Calculated properties

DFT (r2SCAN) run on tetragonal InBi2O4Br (P4/mmm) finished: electric field gradient Vzz at Br = 6.28 ×10²¹ V/m², (Vxx − Vyy)/Vzz at the Br site = 0.00, unsigned quadrupole coupling constant (QCC) of Br = 46.9 MHz, frequency of the uppermost Br NQR line = 23.4 MHz
DFT (r2SCAN) run on tetragonal ZnIr4La2P3 (P-4m2) finished: maximum ρλ over the transport axes = 53.2 ×10⁻¹⁶ Ω m²